Calculated properties

Crystal  Space group  Functional  ρ$_{0λ}$ averaged over transport directions [10⁻¹⁶ Ω m²]  Bulk resistivity × MFP, basal plane [10⁻¹⁶ Ω m²]  ρ × λ parallel to the c axis [10⁻¹⁶ Ω m²]  Polycrystalline Poisson's ratio ν (Hill average)  Longitudinal acoustic velocity (polycrystalline average) [km/s]  Shear sound speed (polycrystalline) [km/s]
rhombohedral BaAg$_2$Zn  No. 166  PBEsol  14.43  12.07  23.68  0.315  3.177  1.652